We ran HSE on hexagonal K5LiSe3 [P-62m] and found that its computed electronic band gap is 2.2 eV.

When a sheet of MoZrTaS6 is calculated with LDA (VWN), the computed electronic band gap is 0.0 eV.

When tetragonal ordered Ge0.2Si0.8C [I-4] (under uniaxial strain of -1% in the [110] direction) is calculated with GFN1-xTB (tight binding), the harmonic mean of the directional hole effective masses is 0.702 m₀, the energy relative to the unstrained structure is 1.053 meV/atom and the stress along the uniaxial loading direction (positive for tension) is -2.942 GPa.

When trigonal MgSiNSb [P3m1] (under uniaxial strain of +1% in the [0001] direction) is calculated with revPBE (remark: without LO-TO splitting), the highest phonon wavenumber at q = 0 (without LO–TO splitting) is 817 cm⁻¹.